Computed values

crystal	symmetry	system	functional	result
Zn11(CN2)10(OH)F	Imm2	-	r²SCAN+rVV10	bulk modulus K 87 GPa
TiNiB	Cmcm	-	r²SCAN, at 300 K with vibrations	vibrationally corrected r²SCAN volume at room temperature 10.51 Å^3/atom
VO(OH)	R3m	-	r²SCAN+rVV10	shear modulus 37 GPa; E-modulus 100 GPa
AgGe2P3	Imm2	-	Meep, on r²SCAN	wire-grid polarizer extinction ratio at 365 nm 46.3 dB; wire grid polarizer transmission (365 nm) 61 %
silver(I) iodide	F-43m	carriers: holes	PBEsol, with the gap widened to HSE06's	ion-clamped dielectric constant (Eg increased to the HSE06 value) 4.6; static permittivity εs (HSE06-corrected band gap) 6.5
Lu2W3O12	Pbcn	-	r²SCAN	formation energy per atom -2.83 eV per atom
PbSnTe2	R3m	-	HSE06	calculated band gap 0.83 eV
NbV3O6	R3	-	r²SCAN+U	magnetization M 0.20 μB per atom
AlGe8Sb	Pmn21	-	r²SCAN+rVV10	volume per atom 23.9 Å^3/atom
Cu2Pt4SiB2S10	Pmna	-	r²SCAN	volumetric mass density 6.48 g/cm^3; decomposition energy (negative if stable) 32 meV/atom; cohesion energy 4.57 eV per atom
Ca3PbS4	I4/mmm	-	r²SCAN+rVV10	formation energy per atom -2.02 eV per atom
ZnFeO(PO4)	Cc	-	r²SCAN+U	largest atomic magnetic moment 3.92 μB; magnetization 0.00 T; energy by which FM order is favored over the best competing order -112 meV per magnetic atom
Sc2HfTiN4	R-3m	(01-18) surface	PBEsol	vacuum work function 2.35 eV
Rb2PtC2	P4122	-	HSE06	calculated Eg^dir 1.74 eV
CsSbAs	C2/m	-	r²SCAN+rVV10	volumetric mass density 4.90 g/cm^3; decomposition energy (negative if stable) 13 meV/atom; cohesion energy 2.69 eV per atom
InTaS2	P-6m2	-	r²SCAN	bulk modulus K 58 GPa